Calculated properties

crystal; space group; case; functional; result
LiBe2Ge2; P4/nmm; -; WC; formation energy from the elements 0.0 eV per atom
tetragonal Pb2BiTaO6; No. 123; under an applied pressure of 6 GPa; GGA-PBE; "cell length a 4.206 Å; unit-cell parameter c 8.443 Å; theoretical density 10.01 g/cm^3; average nearest-neighbour interatomic distance 2.221 Å; min. Bi–1NN distance 2.103 Å; maximum first-shell bond length around bismuth 2.291 Å"
monoclinic PtNiGeSi; No. 6; +1% isotropic strain within the (100) plane; GGA-PBEsol; "maximum first-shell bond length around germanium 2.881 Å; out-of-plane strain ε_⊥ for the (100) orientation -0.908 %"
TiSiO4; C2; +4.5% uniaxial strain along [001]; r2SCAN meta-GGA; "maximum first-shell bond length around silicon 1.625 Å; ⟨ε_⊥⟩ 0.308 %"